Calculated properties

amorphous-phase InGaZnO<sub>4</sub>, In atom (bonded to 6 O; to 5 O without the defect; 3.95 Å from the defect) at an O vacancy holding two H (charge 0; as two H on metals; the missing O was bonded to 1 Ga and 2 Zn; nearest metals Zn at 1.5 Å, Zn at 2.7 Å, Zn at 2.8 Å, Zn at 3.5 Å and Ga at 3.5 Å) by r2SCAN (remark: not checked against measurements; a learned potential made the glass; the structure isn't a minimum in HSE06; includes a lasting rearrangement of the glass; with the core hole its sign may differ) → initial-state In 1s binding-energy shift (relative to its element's mean in the defect-free film) -0.04 eV, initial-state In 1s binding-energy shift (relative to the same atom without the defect) 0.02 eV